First-principles data

When ordered Al-for-Mo substitution (1 per 16 Mo sites) in Mo (space group Im-3m) (Mo15Al (Pm-3m), neutral cell, [100] uniaxial tension with lateral and shear stresses relaxed) is calculated with DFT-PBEsol, the tensile stress (true) at 1% extension is 3.39 GPa, the tensile stress (true) at 2.5% extension is 8.12 GPa, the tensile stress (true) at 5% extension is 15.1 GPa, the tensile stress (true) at 7.5% extension is 20.6 GPa, the tensile stress (true) at 10% extension is 24.5 GPa and the tensile stress (true) at 12.5% extension is 26.0 GPa. We ran DFT-r2SCAN on AlN (space group F-43m) (in tension along [110], other stresses relaxed) and found that its tensile stress (true) at 1% extension is 3.33 GPa, its tensile stress (true) at 2.5% extension is 7.98 GPa, its tensile stress (true) at 5% extension is 14.7 GPa, its tensile stress (true) at 7.5% extension is 20.4 GPa, its tensile stress (true) at 10% extension is 24.9 GPa and its tensile stress (true) at 12.5% extension is 28.6 GPa. When cubic RuSi (space group Pm-3m) (uniaxial deformation normal to the (111) planes, Poisson effect suppressed) is calculated with DFT-PBEsol (remark: past the first instability in r2SCAN), the tensile stress (true) at 27% extension is 34.9 GPa, the tensile stress (true) at 30% extension is 35.2 GPa, the tensile stress (true) at 33% extension is 35.4 GPa, the tensile stress (true) at 36% extension is 35.6 GPa, the tensile stress (true) at 39% extension is 35.7 GPa and the tensile stress (true) at 42% extension is 35.8 GPa.